Computed values

At the a collision-limit estimate on PBE0-D3(BJ) level, the gas-phase reaction [ZnH(NEt2)]2 → 2 ZnH(NEt2) (remark: not checked against measurements) shows an upper limit of log10 k∞ (k∞ in s⁻¹) at 200 °C of 5.4, an upper limit of log10 k∞ (k∞ in s⁻¹) at 300 °C of 7.7 and an upper limit of log10 k∞ (k∞ in s⁻¹) at 400 °C of 9.4.
According to a collision-limit estimate on r2SCAN-D4//PBE0-D3(BJ), the gas-phase reaction Ti(SiMe3)Cl3 → TiCl3 + SiMe3 (remark: not checked against measurements) has an upper limit of log10 k∞ (k∞ in s⁻¹) at 200 °C of -1.0, an upper limit of log10 k∞ (k∞ in s⁻¹) at 300 °C of 2.5 and an upper limit of log10 k∞ (k∞ in s⁻¹) at 400 °C of 5.0.
At the a collision-limit estimate on PBE0-D3(BJ) level, the gas-phase reaction MoO2(NEt2)2 → MoO2(NEt2) + NEt2 (remark: not checked against measurements) shows an upper limit of log10 k∞ (k∞ in s⁻¹) at 200 °C of -14.3, an upper limit of log10 k∞ (k∞ in s⁻¹) at 300 °C of -8.2 and an upper limit of log10 k∞ (k∞ in s⁻¹) at 400 °C of -3.9.
According to a collision-limit estimate on PBE0-D3(BJ), the gas-phase reaction V(nPr)Cl3 → VCl3 + nPr (remark: not checked against measurements) has an upper limit of log10 k∞ (k∞ in s⁻¹) at 200 °C of 1.8, an upper limit of log10 k∞ (k∞ in s⁻¹) at 300 °C of 4.9 and an upper limit of log10 k∞ (k∞ in s⁻¹) at 400 °C of 7.0.